Zn4In3GaAs4Te4 (space group P1) was studied in r2SCAN+rVV10, where its total magnetic moment per atom equals 0.00 Bohr magnetons per atom. In<sub>5</sub>As<sub>3</sub>Te<sub>2</sub> (space group P3m1, No. 156) was studied in a learned potential, on slabs that it relaxed and DFT didn't, where its Wulff-averaged surface energy from slabs optimized by a machine learning interatomic potential without DFT relaxation equals 0.42 J m-2, its relative area of the predominant {hkl} family on the equilibrium crystal shape (ECS), from MLIP-optimized slabs without DFT reoptimization equals 50 %, its equilibrium crystal shape (ECS) flatness (slabs relaxed by ML potential, not DFT) equals 2.02, its equilibrium crystal shape (ECS) elongation from MLFF-relaxed slabs without DFT relaxation equals 1 and its sphericity of the equilibrium crystal shape from slabs relaxed with a machine-learning potential rather than DFT equals 0.83.